Simulation summary

La3Rh (#62) by r2SCAN -> field gradient Vzz (Rh) 11.7 ×10²¹ V/m², field gradient's asymmetry (Rh) 0.05
C12H11NO2S2 (#2) by r2SCAN+rVV10 -> field gradient Vzz (N) 6.57 ×10²¹ V/m², field gradient's asymmetry (N) 0.99, quadrupole coupling size (N) 3.24 MHz, highest NQR line (N) 3.24 MHz
PoO(SeO3) (Ima2) by r2SCAN -> field gradient Vzz (Po) -58.1 ×10²¹ V/m², field gradient's asymmetry (Po) 0.36, field gradient Vzz (Se) -36.0 ×10²¹ V/m², field gradient's asymmetry (Se) 0.05
WN (Pnma) by r2SCAN -> field gradient Vzz (W) 3.95 ×10²¹ V/m², field gradient's asymmetry (W) 0.91, field gradient Vzz (N) 1.00 ×10²¹ V/m², field gradient's asymmetry (N) 0.32, quadrupole coupling size (N) 0.494 MHz, highest NQR line (N) 0.410 MHz
Rb3AsS3 (#198) by r2SCAN+rVV10 -> field gradient Vzz (As) -18.5 ×10²¹ V/m², field gradient's asymmetry (As) 0.00, quadrupole coupling size (As) 139 MHz, highest NQR line (As) 69.7 MHz, field gradient Vzz (S) 17.2 ×10²¹ V/m², field gradient's asymmetry (S) 0.10
NiSnTaO6 (P42nm) by r2SCAN+U -> field gradient Vzz (Ni) -9.94 ×10²¹ V/m², field gradient's asymmetry (Ni) 0.01, quadrupole coupling size (Ni) 38.9 MHz, highest NQR line (Ni) 19.5 MHz, field gradient Vzz (Sn) -6.32 ×10²¹ V/m², field gradient's asymmetry (Sn) 0.35
Ga2CrTe4 (#164) by r2SCAN+rVV10 -> field gradient Vzz (Ga) -2.99 ×10²¹ V/m², field gradient's asymmetry (Ga) 0.00, quadrupole coupling size (Ga) 12.4 MHz, highest NQR line (Ga) 6.19 MHz, field gradient Vzz (Cr) 0.34 ×10²¹ V/m², field gradient's asymmetry (Cr) 0.00
Ge3SiO8 (P3221) by r2SCAN -> field gradient Vzz (Si) -0.74 ×10²¹ V/m², field gradient's asymmetry (Si) 0.97
Sr2BiSnS5 (#36) by r2SCAN+rVV10 -> field gradient Vzz (Bi) 21.6 ×10²¹ V/m², field gradient's asymmetry (Bi) 0.89, quadrupole coupling size (Bi) 220 MHz, highest NQR line (Bi) 34.3 MHz, field gradient Vzz (Sn) -13.8 ×10²¹ V/m², field gradient's asymmetry (Sn) 0.97
BaHCl (P4/nmm) by r2SCAN -> field gradient Vzz (Ba) 0.32 ×10²¹ V/m², field gradient's asymmetry (Ba) 0.00, quadrupole coupling size (Ba) 1.80 MHz, highest NQR line (Ba) 0.900 MHz, field gradient Vzz (H) 0.00 ×10²¹ V/m², field gradient Vzz (Cl) -0.96 ×10²¹ V/m²
In2SnSe (I-42d) by r2SCAN+rVV10 -> field gradient Vzz (In) -20.4 ×10²¹ V/m², field gradient's asymmetry (In) 0.37, quadrupole coupling size (In) 381 MHz, highest NQR line (In) 62.8 MHz, field gradient Vzz (Sn) -0.80 ×10²¹ V/m², field gradient's asymmetry (Sn) 0.00
YbNiIn4 (#63) by r2SCAN -> field gradient Vzz (Ni) -1.12 ×10²¹ V/m², field gradient's asymmetry (Ni) 0.72, quadrupole coupling size (Ni) 4.40 MHz, highest NQR line (Ni) 2.38 MHz
Cs2Al2ZrMo6O24 (P-1) by r2SCAN -> field gradient Vzz (Cs) 5.28 ×10²¹ V/m², field gradient's asymmetry (Cs) 0.46, quadrupole coupling size (Cs) 0.438 MHz, highest NQR line (Cs) 0.092 MHz, field gradient Vzz (Zr) 1.56 ×10²¹ V/m², field gradient's asymmetry (Zr) 0.26
TlNiInCl6 (#149) by r2SCAN+U+rVV10 -> field gradient Vzz (In) 1.24 ×10²¹ V/m², field gradient's asymmetry (In) 0.00, quadrupole coupling size (In) 23.1 MHz, highest NQR line (In) 3.84 MHz, field gradient Vzz (Cl) -11.2 ×10²¹ V/m², field gradient's asymmetry (Cl) 0.51
Cs4InAsCl12 (P4/mmm) by r2SCAN+rVV10 -> field gradient Vzz (Cs) -2.19 ×10²¹ V/m², field gradient's asymmetry (Cs) 0.44, quadrupole coupling size (Cs) 0.182 MHz, highest NQR line (Cs) 0.038 MHz, field gradient Vzz (In) 2.12 ×10²¹ V/m², field gradient's asymmetry (In) 0.00
GeTe (#63) by r2SCAN+rVV10 -> field gradient Vzz (Ge) -5.50 ×10²¹ V/m², field gradient's asymmetry (Ge) 0.00, quadrupole coupling size (Ge) 26.0 MHz, highest NQR line (Ge) 4.34 MHz, field gradient Vzz (Te) 0.88 ×10²¹ V/m², field gradient's asymmetry (Te) 0.80
HgZnTe2 (Pmc21) by r2SCAN+rVV10 -> field gradient Vzz (Zn) 0.77 ×10²¹ V/m², field gradient's asymmetry (Zn) 0.20, quadrupole coupling size (Zn) 2.27 MHz, highest NQR line (Zn) 0.675 MHz
RbCaPuBr6 (#163) by r2SCAN+U -> field gradient Vzz (Rb) -0.51 ×10²¹ V/m², field gradient's asymmetry (Rb) 0.50, quadrupole coupling size (Rb) 1.66 MHz, highest NQR line (Rb) 0.861 MHz, field gradient Vzz (Ca) -0.122 ×10²¹ V/m², field gradient's asymmetry (Ca) 0.85
Sr6Ge2ON (#14) by r2SCAN+rVV10 -> field gradient Vzz (Ge) -1.30 ×10²¹ V/m², field gradient's asymmetry (Ge) 0.34, quadrupole coupling size (Ge) 6.18 MHz, highest NQR line (Ge) 1.02 MHz, field gradient Vzz (O) -0.08 ×10²¹ V/m², field gradient's asymmetry (O) 1
Ba4Ni3CoS8 (Amm2) by r2SCAN -> field gradient Vzz (Co) 5.32 ×10²¹ V/m², field gradient's asymmetry (Co) 0.86, quadrupole coupling size (Co) 54.0 MHz, highest NQR line (Co) 10.7 MHz
LaPuO5 (C2/c) by r2SCAN+U -> field gradient Vzz (La) 5.85 ×10²¹ V/m², field gradient's asymmetry (La) 0.30, quadrupole coupling size (La) 29.1 MHz, highest NQR line (La) 6.19 MHz
Nb5SnGe2 (#140) by r2SCAN -> field gradient Vzz (Sn) 5.14 ×10²¹ V/m², field gradient's asymmetry (Sn) 0.00, field gradient Vzz (Ge) 7.49 ×10²¹ V/m², field gradient's asymmetry (Ge) 0.31, quadrupole coupling size (Ge) 35.5 MHz, highest NQR line (Ge) 5.87 MHz
Ba2Sr3Sb3 (#193) by r2SCAN+rVV10 -> field gradient Vzz (Ba) 6.00 ×10²¹ V/m², field gradient's asymmetry (Ba) 0.00, quadrupole coupling size (Ba) 34.2 MHz, highest NQR line (Ba) 17.1 MHz, field gradient Vzz (Sr) -6.19 ×10²¹ V/m², field gradient's asymmetry (Sr) 0.50
NiPdGe2 (P21/m) by r2SCAN -> field gradient Vzz (Ni) -1.92 ×10²¹ V/m², field gradient's asymmetry (Ni) 0.01, quadrupole coupling size (Ni) 7.52 MHz, highest NQR line (Ni) 3.76 MHz, field gradient Vzz (Pd) 3.20 ×10²¹ V/m², field gradient's asymmetry (Pd) 0.21
CrFe3Rh12 (P4/mmm) by r2SCAN -> field gradient Vzz (Cr) -0.29 ×10²¹ V/m², field gradient's asymmetry (Cr) 0.00, quadrupole coupling size (Cr) 1.05 MHz, highest NQR line (Cr) 0.525 MHz
LaAu2Bi (#194) by r2SCAN+rVV10 -> field gradient Vzz (La) 0.75 ×10²¹ V/m², field gradient's asymmetry (La) 0.00, quadrupole coupling size (La) 3.72 MHz, highest NQR line (La) 0.797 MHz, field gradient Vzz (Bi) -53.6 ×10²¹ V/m², field gradient's asymmetry (Bi) 0.00
Ag5Cl2F3 (#12) by r2SCAN -> field gradient Vzz (Cl) -3.07 ×10²¹ V/m², field gradient's asymmetry (Cl) 0.13, quadrupole coupling size (Cl) 6.07 MHz, highest NQR line (Cl) 3.04 MHz
Tl2Mg3Br8 (#12) by r2SCAN+rVV10 -> field gradient Vzz (Tl) -9.47 ×10²¹ V/m², field gradient's asymmetry (Tl) 0.01
Fr2NaPuCl6 (Fm-3m) by r2SCAN+U -> field gradient Vzz (Fr) 0.078 ×10²¹ V/m², field gradient's asymmetry (Fr) 0.00, field gradient Vzz (Na) -0.079 ×10²¹ V/m², field gradient's asymmetry (Na) 0.00, quadrupole coupling size (Na) 0.198 MHz, highest NQR line (Na) 0.099 MHz
Ba5Re3O15Br (#185) by r2SCAN -> field gradient Vzz (Re) 43.8 ×10²¹ V/m², field gradient's asymmetry (Re) 0.02, quadrupole coupling size (Re) 2053 MHz, highest NQR line (Re) 616 MHz, field gradient Vzz (Br) -0.39 ×10²¹ V/m², field gradient's asymmetry (Br) 0.00
VCrP (P-62m) by r2SCAN -> field gradient Vzz (V) 2.79 ×10²¹ V/m², field gradient's asymmetry (V) 0.78, quadrupole coupling size (V) 3.50 MHz, highest NQR line (V) 0.702 MHz, field gradient Vzz (Cr) 2.87 ×10²¹ V/m², field gradient's asymmetry (Cr) 0.18
Ag2AuSnS4 (I-42m) by r2SCAN -> field gradient Vzz (Ag) -2.83 ×10²¹ V/m², field gradient's asymmetry (Ag) 0.00, field gradient Vzz (Sn) 0.48 ×10²¹ V/m², field gradient's asymmetry (Sn) 0.00, field gradient Vzz (S) 9.99 ×10²¹ V/m², field gradient's asymmetry (S) 0.61